Simulation summary

Formula; Symmetry; Method; n (E ∥ b, λ = 589 nm); Refractive index at 29° from [001] at a wavelength of 589 nm; Refractive index at 589 nm in a direction 26° from the a axis
Nd[B(OH)4](SO4)·2H2O; P21/m; r2SCAN+rVV10 shifted to the HSE06 gap; 1.57; 1.59; 1.61